Calculated properties

The reaction O-SiH2I* + N2O → O-SiHI(OH)* + N2 (oxidant's insertion; following O-H* + SiH2I2 → O-SiH2I* + HI; the grafted Si is bonded to one O of the surface) on OH-terminated α-cristobalite SiO₂(101) with 4.9 OH nm⁻² as single silanols (computational cell spanning 1.63 nm^2) was studied in HSE06-D3(BJ)//r2SCAN+rVV10 (remark: not checked against measurements), where its activation energy from the adsorbed state equals 2.04 eV, its E(TS) − E(separated reactants) equals 1.74 eV, its backward activation energy from the adsorbed product complex equals 6.09 eV and its overall barrier Eb (biggest climb from any state to a downstream state, up to and including desorption) equals 2.04 eV.